[DFT (r2SCAN)] added Be atom in a-Ta4N, geometry-optimized from the largest cavities, site average (remark: a learned potential made the glass): magnetic moment of Be at rest (not at a saddle point) = 0 μB, d_min(Be–X) at rest, X = any neighbouring atom = 2.15 Å
[DFT (r2SCAN)] an extra Be atom in amorphous Ta50N32O18, relaxed from the largest voids, mean over sites (remark: a learned potential made the glass): magnetic moment of Be at rest (not at a saddle point) = 0 μB, d_min(Be–X) at rest, X = any neighbouring atom = 1.60 Å
[DFT (r2SCAN)] added Be atom in a-TiN, geometry-optimized from the largest cavities, site average (remark: a learned potential made the glass): magnetic moment of Be at the saddle point of the jump with the lowest migration barrier = 0 μB, distance between Be and the closest neighboring atom at the saddle point of the lowest-barrier jump = 1.62 Å